{"compound": "RbKBaSrCl6", "space_group": "R3", "method": "DFT-PBEsol", "static k value": 6}
{"compound": "Ca₂SF₂", "space_group": "P3̄m1, trigonal", "system": "shear strain of +4.5% between the [0001] and [11̄00] directions", "method": "DFT-r2SCAN", "static k value": 9}
{"compound": "Li3TaS3Te", "space_group": "R3m", "method": "DFT-r2SCAN", "static k value": 4}
{"compound": "ZnIn₂SnO₆", "space_group": "R3, rhombohedral", "system": "+2.4% [0001] uniaxial strain, lateral dimensions fixed", "method": "DFT-PBEsol", "remark": "doubtful", "static k value": 16}
{"compound": "LuHfSbO₆", "space_group": "P312, trigonal", "system": "at the lattice parameters of LaHfSbO₆", "method": "DFT-r2SCAN", "static k value": 31}
{"compound": "CaSnF6", "space_group": "P312", "method": "DFT-r2SCAN", "static k value": 5}
{"compound": "Ba₃S₂Se", "space_group": "P3̄m1, trigonal", "method": "DFT-PBEsol", "static k value": 14}
{"compound": "CdSiP₂ chalcopyrite", "method": "DFT-r2SCAN", "static k value": 12}
{"compound": "ScAlO₃", "space_group": "P2₁/m, monoclinic", "system": "(100) biaxial strain, ε = +1.5%", "method": "DFT-PBEsol", "static k value": 11}
{"compound": "AgAl₃As₂Te₂", "space_group": "P4̄m2, tetragonal", "method": "DFT-PBEsol", "remark": "doubtful", "static k value": 11}
{"compound": "HfTiSi₂S₈", "space_group": "I4̄m2, tetragonal", "method": "DFT-r2SCAN", "remark": "doubtful", "static k value": 18}
{"compound": "Mg2SiSe4", "space_group": "I-42m", "method": "r2SCAN+D4", "static k value": 7}